{"formula": "AgLa3Mg2", "sg": "P4/mmm", "xc": "PBEsol", "near-Fermi-level density of states (DOS, window half-width ≈ 0.4 eV) [states/eV per atom]": 1.024}
{"formula": "Ti10Mn8FeRu", "sg": "I4/mmm", "xc": "r2SCAN", "remark": "doubtful", "near-Fermi-level density of states (DOS, window half-width ≈ 0.4 eV) [states/eV per atom]": 0.813, "spin polarisation of the electronic states near the Fermi level [%]": -63.19, "largest on-site spin moment [Bohr magnetons]": 2.150, "mixing enthalpy with respect to P4/mmm Ti5Mn4Fe and P4/mmm Ti5Mn4Ru [meV/atom]": 2.658}
{"formula": "Sc3LaI4Br4", "sg": "Cm", "xc": "vdW-DF-C09", "near-Fermi-level density of states (DOS, window half-width ≈ 0.4 eV) [states/eV per atom]": 0.704}
{"formula": "AuScBa", "sg": "P4/nmm", "xc": "r2SCAN+SOC", "near-Fermi-level density of states (DOS, window half-width ≈ 0.4 eV) [states/eV per atom]": 1.187}
{"formula": "Ti3SiCN", "sg": "P-3m1", "xc": "SG4", "near-Fermi-level density of states (DOS, window half-width ≈ 0.4 eV) [states/eV per atom]": 0.344}
{"formula": "Pd4Sr2P3", "sg": "I-4m2", "case": "chlorine-on-phosphorus substitution (Cl_P) (4-fold site), 1 out of 15", "xc": "r2SCAN+D3(BJ)-ATM", "near-Fermi-level density of states (DOS, window half-width ≈ 0.4 eV) [states/eV per atom]": 0.362}
{"formula": "Zr3GeN2", "sg": "P63/mmc", "case": "neutral nitrogen on the germanium site (N_Ge), 36 atoms per supercell", "xc": "r2SCAN+SOC", "near-Fermi-level density of states (DOS, window half-width ≈ 0.4 eV) [states/eV per atom]": 0.378}
{"formula": "Sc3IrGa3", "sg": "C2/m", "xc": "HSE06", "near-Fermi-level density of states (DOS, window half-width ≈ 0.4 eV) [states/eV per atom]": 0.468}
{"formula": "Al5RhY", "sg": "P4/mmm", "case": "cadmium-on-aluminum substitution (Cd_Al) (12-fold site), 10% Cd doping", "xc": "HISS", "near-Fermi-level density of states (DOS, window half-width ≈ 0.4 eV) [states/eV per atom]": 0.215}
{"formula": "Pd3AuCu4Sn4", "sg": "I4mm", "xc": "OFR2", "remark": "doubtful", "near-Fermi-level density of states (DOS, window half-width ≈ 0.4 eV) [states/eV per atom]": 0.416}
{"formula": "CrV3", "sg": "P4/mmm", "case": "titanium-on-vanadium substitution (Ti_V) (14-fold site), 1 out of 24", "xc": "HISS", "near-Fermi-level density of states (DOS, window half-width ≈ 0.4 eV) [states/eV per atom]": 0.737}
{"formula": "Pt2Ge", "sg": "I4/mmm", "xc": "HSE06", "near-Fermi-level density of states (DOS, window half-width ≈ 0.4 eV) [states/eV per atom]": 0.227}
{"formula": "Rh5Y2As2", "sg": "P4/mmm", "xc": "HSE06", "near-Fermi-level density of states (DOS, window half-width ≈ 0.4 eV) [states/eV per atom]": 0.369}
{"formula": "Y6Ge2SnSe3", "sg": "P-1", "case": "phosphorus-on-germanium substitution (P_Ge), 1 out of 6", "xc": "LDA", "near-Fermi-level density of states (DOS, window half-width ≈ 0.4 eV) [states/eV per atom]": 0.248}
{"formula": "epsilon-Co3N", "case": "selenium-on-nitrogen substitution (Se_N), 1 out of 6", "xc": "LDA", "near-Fermi-level density of states (DOS, window half-width ≈ 0.4 eV) [states/eV per atom]": 1.334, "spin polarisation of the electronic states near the Fermi level [%]": -31.80, "total magnetization of the cell [Bohr magnetons]": 11.43, "largest on-site spin moment [Bohr magnetons]": 0.684}
{"formula": "SnGa4Pd3Ba2", "sg": "C222", "xc": "r2SCAN+SOC", "near-Fermi-level density of states (DOS, window half-width ≈ 0.4 eV) [states/eV per atom]": 0.517}